Simulation summary

We ran r2SCAN+D4 on Al2Cu (Cmcm) and found that its density of states within about 0.4 eV of the Fermi level is 0.323 states/eV per atom.